r²SCAN and r²SCAN+rVV10 gives Ga2AlSb3 (space group I-4m2, #119) a largest linear electro-optic coefficient of 4.21 pm/V, a largest product of the cubed refractive index and the Pockels coefficient of 201 pm/V and a maximum electro-optic figure of merit n³r/ε (ε along the field) of 14.0 pm/V.
r²SCAN and r²SCAN+rVV10 predicts that As2Se5 (space group Fdd2, #43) has a largest linear electro-optic coefficient of 5.46 pm/V, a largest product of the cubed refractive index and the Pockels coefficient of 91.1 pm/V and a maximum electro-optic figure of merit n³r/ε (ε along the field) of 11.6 pm/V.